According to HSE06 ΔSCF on r²SCAN geometries, F replacing S in molybdenite (moly disulfide) in No. 194 (2H polytype, at the measured lattice, charge +1, atom: F with 3 Mo at 2.21 Å and 1 S at 2.80 Å, part of the defect) (remark: such values missed their lab check, which had only other elements) has a F 1s core-level binding energy shift relative to substitutional F on the S site in charge state -1 of 2.66 eV. According to RPBE ΔSCF on r²SCAN+rVV10 geometries, an F atom (bonded to Si of the surface) of reacted SiF4 (split into F3Si (on Co) and F (on Si)) on clean CoSi2(111) with the surface stacking sequence Si/Co/Si (coverage 0.91 per nm²) (remark: not checked against measurements; other products may be lower) has a F 1s binding energy shift relative to F bonded to Si in gas-phase SiF4 (work function of the adsorbate-free surface added) of -4.90 eV. At the r²SCAN ΔSCF on r²SCAN+rVV10 geometries level, an F atom (bonded to Si of the surface; accepting an H bond from N) of reacted XeF2 (split into Xe (with no bond to the surface), F (with no bond to the surface) and F (on Si)) on (0001)-oriented β-Si3N4 with surface concentrations of 6.0 × 10¹⁴ NH2/cm² and 6.0 × 10¹⁴ NH/cm² (coverage 0.67 per nm²) (remark: not checked against measurements; other products may be lower) shows a F 1s binding energy shift relative to F bonded to Xe in gas-phase XeF2 of -1.67 eV, a F 1s BE shift, initial-state part (reference: F bonded to Xe in gas-phase XeF2) of -1.27 eV and a final-state contribution to the F 1s core-level shift relative to F bonded to Xe in gas-phase XeF2 of -0.40 eV. According to PBEsol ΔSCF on r²SCAN geometries, a complex of Cl replacing O and a F interstitial in monoclinic zirconium(IV) oxide (charge 0, on the O site with 3 Zr at 2.05 to 2.16 Å, atom: F with 3 Zr at 2.19 to 2.51 Å, 6 O at 2.30 to 2.80 Å and 1 Cl at 2.54 Å, part of the defect) (remark: such values missed their lab check, which had only other elements) has a F 1s core-level binding energy shift relative to substitutional F on the O site in charge state +1 of -1.72 eV. According to PBEsol ΔSCF on r²SCAN+rVV10 geometries, an F atom (in a molecule with no bond to the surface; bonded to C; F-C 1.31 Å; one of 4 alike) of intact adsorbed hexafluorobutadiene on amorphous SiO2 surface at a coverage of 4.1 OH per nm² (coverage 0.69 per nm²) (remark: not checked against measurements; one small patch, and a learned potential made the glass; the surface is metastable, as it has a lower form) has a ΔE_b(F 1s) relative to the C-bound F site in an isolated C4F6 molecule (1.31 Å from its non-H neighbor) of -0.88 eV. At the r²SCAN ΔSCF on r²SCAN+rVV10 geometries level, an F atom (bonded to Al, and to Cu of the surface) of intact adsorbed AlMe2F on adsorbate-free Cu(111) (coverage 1.14 per nm²) (remark: not checked against measurements) shows a core-level F 1s binding-energy shift (relative to F bonded to Al in gaseous AlMe2F, after adding the adsorbate-free surface's work function) of -2.31 eV, an initial-state part of the F 1s shift (relative to F bonded to Al in gaseous AlMe2F, after adding the adsorbate-free surface's work function) of 0.78 eV and a final-state (screening) part of the F 1s shift (relative to F bonded to Al in gaseous AlMe2F, after adding the adsorbate-free surface's work function) of -3.09 eV. At the r²SCAN ΔSCF on r²SCAN+rVV10 geometries level, an F atom (bonded to C; one of 5 alike) of intact adsorbed hexafluoroacetylacetone (enol) on bare monoclinic HfO2(-111) (coverage 0.76 per nm²) (remark: not checked against measurements; at best metastable, as a reacted form is lower) shows a chemical shift ΔE_b of the F 1s photoelectron line against C-bonded F (1.35 Å from its heavy-atom neighbour) in hexafluoroacetylacetone vapour of -1.00 eV, an initial-state part of the F 1s shift (relative to F bonded to C in gaseous Hhfac, 1.35 Å from its heavy neighbour) of 0.04 eV and a final-state (screening) part of the F 1s shift (relative to F bonded to C in gaseous Hhfac, 1.35 Å from its heavy neighbour) of -1.04 eV. According to PBEsol ΔSCF on r²SCAN+rVV10 geometries, an F atom (bonded to Si, and to Al of the surface) of intact adsorbed SiMe3F on bare, unpassivated (110) NiAl (coverage 1.08 per nm²) (remark: not checked against measurements; the hole is probably overscreened in this small cell) has a core-level F 1s binding-energy shift (relative to F bonded to Si in gaseous SiMe3F, after adding the adsorbate-free surface's work function) of -0.17 eV. According to PBEsol ΔSCF on r²SCAN+rVV10 geometries, an F atom (bonded to Ti of the surface; accepting an H bond from O) of reacted NF3 (split into F2N (on Ti) and F (on Ti)) on TiN(111), with a full layer of O in the places of the next N, and H on one O in three (coverage 1.08 per nm²) (remark: not checked against measurements; an idealized termination; other products may be lower) has a F 1s binding energy shift relative to F bonded to N in gas-phase NF3 (work function of the adsorbate-free surface added) of -6.68 eV. At the PBEsol ΔSCF on r²SCAN+rVV10 geometries level, an F atom (in F5W; bonded to W) of the adsorbed product of the step N-H* + WF6 → N-WF5* + HF on (10-10) surface of AlN with one NH2 group bound to each outermost aluminum atom and one hydrogen atom to each outermost nitrogen atom (coverage 1.08 per nm²) (remark: not checked against measurements; the product may have lower forms) shows a F 1s binding energy shift relative to F bonded to W in gas-phase WF6 of -5.99 eV. According to PBEsol ΔSCF on r²SCAN+rVV10 geometries, an F atom (bonded to 3 Rh of the surface; one of 2 alike) of reacted NF3 (split into N (on Rh) and 3 × F (on Rh)) on adsorbate-free Rh(111) (coverage 1.01 per nm²) (remark: not checked against measurements; other products may be lower) has a F 1s binding energy shift relative to F bonded to N in gas-phase NF3 (work function of the adsorbate-free surface added) of -6.69 eV. At the r²SCAN ΔSCF on r²SCAN+rVV10 geometries level, an F atom (bonded to C; one of 3 alike) of intact adsorbed CF3COOH on bare, unpassivated (110) RuAl (coverage 1.00 per nm²) (remark: not checked against measurements) shows a F 1s binding energy shift relative to F bonded to C in gas-phase CF3COOH (work function of the adsorbate-free surface added) of -2.05 eV, a F 1s BE shift, initial-state part (adsorbate-free surface WF added, reference: F bonded to C in gas-phase CF3COOH) of -0.13 eV and an electronic relaxation part of the work-function-corrected fluorine 1s XPS shift vs. F attached to C in CF3COOH vapour (Φ of the adsorbate-free surface added) of -1.92 eV. According to PBEsol ΔSCF on r²SCAN+rVV10 geometries, an F atom (bonded to C; one of 6 alike) of intact adsorbed hexafluoroacetylacetone (enol) on clean NiSi(010) surface (indexed in Pnma with b as the shortest axis) (coverage 0.89 per nm²) (remark: not checked against measurements; the thin slab distorts; the surface is metastable, as it has a lower form) has a core-level F 1s binding-energy shift (relative to F bonded to C in gaseous Hhfac, 1.35 Å from its heavy neighbour, after adding the adsorbate-free surface's work function) of -1.90 eV. At the HSE06 ΔSCF on r²SCAN+rVV10 geometries level, an F atom (bonded to Zn and In of the surface) of reacted HF (split into F (on In and Zn) and H (on O)) on pristine surface of amorphous InGaZnO4 (coverage 0.86 per nm²) (remark: not checked against measurements; one small patch, and a learned potential made the glass; other products may be lower) shows a F 1s binding energy shift relative to F bonded to H in gas-phase HF of -3.59 eV. At the PBEsol ΔSCF on r²SCAN+rVV10 geometries level, an F atom (bonded to Mo, and to 2 W of the surface) of intact adsorbed MoF6 on adsorbate-free W(110) (coverage 0.88 per nm²) (remark: not checked against measurements; partly dissociated, with a bond stretched by over 18%; at best metastable, as a reacted form is lower) shows a F 1s binding energy shift relative to F bonded to Mo in gas-phase MoF6 (work function of the adsorbate-free surface added) of -3.20 eV. According to PBEsol ΔSCF on r²SCAN+rVV10 geometries, an F atom (bonded to 3 Mo of the surface) of the adsorbed product of the step WF5* → WF4* + F* (earlier: WF6 dissociates at its bond to F) on adsorbate-free Mo(110) (coverage 0.89 per nm²) (remark: not checked against measurements; the product may have lower forms) has a F 1s binding energy shift relative to F bonded to W in gas-phase WF6 (work function of the adsorbate-free surface added) of -3.87 eV. At the PBEsol ΔSCF on r²SCAN+rVV10 geometries level, an F atom (bonded to Ir of the surface) of the adsorbed product of the step MoF6 → MoF5* + F* on bare Ir(111) (coverage 0.98 per nm²) (remark: not checked against measurements; the product may have lower forms) shows a F 1s binding energy shift relative to F bonded to Mo in gas-phase MoF6 (work function of the adsorbate-free surface added) of -5.54 eV. According to HSE06 ΔSCF on r²SCAN+rVV10 geometries, an F atom (bonded to C, and to Al of the surface) of intact adsorbed CF4 on bare α-Al2O3(0001) (coverage 0.73 per nm²) (remark: not checked against measurements) has a F 1s binding energy shift relative to F bonded to C in gas-phase CF4 of -0.19 eV. At the r²SCAN ΔSCF on r²SCAN+rVV10 geometries level, an F atom (bonded to Ta of the surface; one of 2 alike) of reacted XeF2 (split into Xe (on Ta) and 2 × F (on Ta)) on structurally distorted (100)-oriented cubic TaN with a bare surface (coverage 0.65 per nm²) (remark: not checked against measurements; the thin slab distorts; the surface is metastable, as it has a lower form; the slab is probably too thin, so it may be 0.4 eV off; other products may be lower) shows a F 1s binding energy shift relative to F bonded to Xe in gas-phase XeF2 (work function of the adsorbate-free surface added) of -3.73 eV, a F 1s BE shift, initial-state part (adsorbate-free surface WF added, reference: F bonded to Xe in gas-phase XeF2) of -1.50 eV and an electronic relaxation part of the work-function-corrected fluorine 1s XPS shift vs. F attached to Xe in XeF2 vapour (Φ of the adsorbate-free surface added) of -2.23 eV. According to r²SCAN ΔSCF, a complex of a F interstitial and a F interstitial in germanium-I (at the measured lattice, charge 0, atom: F with 2 Ge at 1.94 to 2.15 Å and 1 F at 2.31 Å, part of the defect) (remark: such values missed their lab check, which had only other elements; one k-point can split like atoms by about 0.3 eV) has a F 1s binding energy minus that of interstitial fluorine in charge state -1 of 2.27 eV, an initial-state term of ΔE_B(F 1s) (reference: interstitial F, defect charge -1) of 2.01 eV and a final-state relaxation contribution to the F 1s BE shift (reference: F interstitial at charge -1) of 0.26 eV. According to PBEsol ΔSCF on r²SCAN geometries, a complex of F replacing O and antisite N on the O sublattice in sinoite (disilicon dinitride oxide) (charge 0, atom: F with 2 Si at 1.78 Å, part of the defect) (remark: such values missed their lab check, which had only other elements) has a F 1s core-level binding energy shift relative to substitutional F on the O site in charge state +1 of -0.68 eV. According to PBEsol ΔSCF on r²SCAN+rVV10 geometries, an F atom (bonded to Ru of the surface; one of 2 alike) of reacted SF6 (split into F3S (with no bond to the surface) and 3 × F (on Ru)) on (2×2)-O/Ru(0001) (0.25 ML, hcp hollow) (coverage 0.99 per nm²) (remark: not checked against measurements; other products may be lower) has a F 1s binding energy shift relative to F bonded to S in gas-phase SF6 (work function of the adsorbate-free surface added) of -6.38 eV. According to PBEsol ΔSCF on r²SCAN+rVV10 geometries, an F atom (bonded to W; F-W 1.90 Å) of intact adsorbed WF6 on bare C54-phase TiSi2(001) (coverage 0.64 per nm²) (remark: not checked against measurements; the thin slab distorts; the surface is metastable, as it has a lower form; at best metastable, as a reacted form is lower) has a F 1s binding energy shift relative to F bonded to W in gas-phase WF6 (work function of the adsorbate-free surface added) of -6.48 eV. According to PBEsol ΔSCF on r²SCAN+rVV10 geometries, an F atom (bonded to 3 Co of the surface; one of 2 alike) of reacted XeF2 (split into Xe (with no bond to the surface) and 2 × F (on Co)) on bare Co(0001) (coverage 1.19 per nm²) (remark: not checked against measurements; other products may be lower) has a F 1s binding energy shift relative to F bonded to Xe in gas-phase XeF2 (work function of the adsorbate-free surface added) of -2.50 eV.